With r2SCAN on HSE06 geometries, we obtain for substitutional La on the Hf site (La_Hf) in m-hafnium dioxide (charge +2, spin 3/2, about C1 symmetry, nucleus: O with 3 Hf at 2.09 to 2.24 Å and 1 O at 2.31 Å, 8.01 Å from the atom with the most spin) (remark: a lower, rearranged state exists; in a test radical the isotropic part was over 25% off the all-electron value) an isotropic ¹⁷O hyperfine constant A_iso of -22.7 MHz and an electron–nuclear dipolar coupling constant T for ¹⁷O (A∥ = A_iso + 2T) of -20.9 MHz.
Calculations on the C–Ca complex (C_O–Ca_Al) in α-aluminium oxide (R-3c) (charge 0, spin 1/2, about C1 symmetry, nucleus: O with 4 Al at 1.85 to 1.96 Å, 2.58 Å from the atom with the most spin) with PBEsol on HSE06 geometries (remark: this charge is never the stable one) yield an isotropic ¹⁷O hyperfine constant A_iso of -21.9 MHz, an electron–nuclear dipolar coupling constant T for ¹⁷O (A∥ = A_iso + 2T) of -7.71 MHz, a ¹⁷O quadrupole coupling constant of 2.37 MHz and a Voronoi spin population of the atom of 0.049 electrons.
With r2SCAN on HSE06 geometries, we obtain for substitutional Tc on the Zr site (Tc_Zr) in monoclinic zirconium oxide (P21/c) (charge 0, spin 3/2, about C1 symmetry, nucleus: O with 3 Zr at 2.08 to 2.16 Å, 2.77 Å from the atom with the most spin) (remark: in a test radical the isotropic part was over 25% off the all-electron value) an isotropic ¹⁷O hyperfine constant A_iso of -6.74 MHz and an electron–nuclear dipolar coupling constant T for ¹⁷O (A∥ = A_iso + 2T) of -1.81 MHz.
Calculations on the Cl–Mg complex (Cl_O–Mg_Ga) in β-gallia (C2/m) (charge +1, spin 1/2, on the O site with 3 Ga at a mean 1.91 Å and the Ga site with 6 O at a mean 2.00 Å, about C1 symmetry, nucleus: O with 3 Ga at 1.85 to 1.93 Å, 2.74 Å from the atom with the most spin) with r2SCAN on HSE06 geometries (remark: in a test radical the isotropic part was over 25% off the all-electron value) yield an isotropic ¹⁷O hyperfine constant A_iso of -6.67 MHz and an electron–nuclear dipolar coupling constant T for ¹⁷O (A∥ = A_iso + 2T) of -8.58 MHz.
With PBEsol on HSE06 geometries, we obtain for the Mg–Li complex (Mg_Si–Li_i) in low quartz (silicon dioxide) (charge +1, spin 1, about C2 symmetry, nucleus: O with 1 Si at 1.68 Å and 1 Mg at 1.96 Å, with the most spin, mean of 2 alike) (remark: the ground state is unsure) an isotropic ¹⁷O hyperfine constant A_iso of -9.66 MHz, an electron–nuclear dipolar coupling constant T for ¹⁷O (A∥ = A_iso + 2T) of -46.6 MHz, a ¹⁷O quadrupole coupling constant of -9.75 MHz and a Voronoi spin population of the atom of 0.634 electrons.
Calculations on Mg on Ti's site next to a vacancy of O in rutile TiO2 (P42/mnm) (charge +1, spin 1/2, about C1 symmetry, nucleus: O with 3 Ti at 1.93 to 2.14 Å, 2.58 Å from the atom with the most spin) with HSE (remark: this charge is never the stable one) yield an isotropic ¹⁷O hyperfine constant A_iso of -11.9 MHz, an electron–nuclear dipolar coupling constant T for ¹⁷O (A∥ = A_iso + 2T) of -10.0 MHz, a ¹⁷O quadrupole coupling constant of -1.86 MHz, an asymmetry of the EFG tensor of 0.81, a Voronoi spin population of the atom of 0.057 electrons and a Ns↑ − Ns↓ in the atom's PAW sphere of 0.002 electrons.
Calculations on the Y–vacancy complex (Y_Hf–V_O) in ordered Hf0.5Zr0.5O2 (Pc) (polar orthorhombic phase, Hf and Zr in alternate (001) planes, charge 0, spin 1/2, on the O site with 2 Hf and 1 Zr at a mean 2.11 Å, about C1 symmetry, nucleus: O with 2 Zr at 2.08 to 2.19 Å, 1 Hf at 2.10 Å and 1 Y at 3.02 Å, 4.75 Å from the atom with the most spin) with r2SCAN on HSE06 geometries (remark: in a test radical the isotropic part was over 25% off the all-electron value) yield an isotropic ¹⁷O hyperfine constant A_iso of -11.4 MHz and an electron–nuclear dipolar coupling constant T for ¹⁷O (A∥ = A_iso + 2T) of -3.25 MHz.
Calculations on La on Hf's site next to Y on Hf's site in HfSiO4 (I41/amd) (charge 0, spin 1, about C1 symmetry, nucleus: O with 1 Si at 1.66 Å and 2 Hf at 2.18 to 2.29 Å, 2.26 Å from the atom with the most spin) with HSE (remark: the defect's images may have set the spin's place) yield an isotropic ¹⁷O hyperfine constant A_iso of -26.2 MHz, an electron–nuclear dipolar coupling constant T for ¹⁷O (A∥ = A_iso + 2T) of -27.4 MHz, a ¹⁷O quadrupole coupling constant of 4.02 MHz, an asymmetry of the EFG tensor of 0.83, a Voronoi spin population of the atom of 0.326 electrons and a Ns↑ − Ns↓ in the atom's PAW sphere of 0.009 electrons.
With HSE, we obtain for substitutional Al on the Y site (Al_Y) in cubic yttrium(III) oxide (Ia-3) (charge +1, spin 1/2, on the Y site with 6 O at a mean 2.28 Å, about C1 symmetry, nucleus: O with 1 Al at 1.87 Å and 3 Y at 2.39 to 2.57 Å, 2.77 Å from the atom with the most spin) an isotropic ¹⁷O hyperfine constant A_iso of -9.94 MHz, an electron–nuclear dipolar coupling constant T for ¹⁷O (A∥ = A_iso + 2T) of -14.2 MHz, a ¹⁷O quadrupole coupling constant of -2.40 MHz, an asymmetry of the EFG tensor of 0.56, a Voronoi spin population of the atom of 0.083 electrons and a Ns↑ − Ns↓ in the atom's PAW sphere of 0.002 electrons.
Calculations on the Ag–N complex (Ag_Zn–N_O) in zinc(II) oxide (ZnO) (charge +2, spin 1, about Cs symmetry, nucleus: O with 1 N at 1.26 Å and 2 Zn at 2.11 Å, 1.26 Å from the atom with the most spin) with HSE yield an isotropic ¹⁷O hyperfine constant A_iso of -24.1 MHz, an electron–nuclear dipolar coupling constant T for ¹⁷O (A∥ = A_iso + 2T) of 22.7 MHz, a ¹⁷O quadrupole coupling constant of -7.91 MHz, an asymmetry of the EFG tensor of 0.29, a Voronoi spin population of the atom of 0.483 electrons and a Ns↑ − Ns↓ in the atom's PAW sphere of 0.008 electrons.
Calculations on N at an interstitial site (N_i) in bixbyite indium sesquioxide (Ia-3) (charge +2, spin 1/2, about C1 symmetry, nucleus: O with 1 N at 1.34 Å and 2 In at 2.27 to 2.32 Å, 1.34 Å from the atom with the most spin) with r2SCAN on HSE06 geometries (remark: in a test radical the isotropic part was over 25% off the all-electron value) yield an isotropic ¹⁷O hyperfine constant A_iso of -26.1 MHz and an electron–nuclear dipolar coupling constant T for ¹⁷O (A∥ = A_iso + 2T) of -27.6 MHz.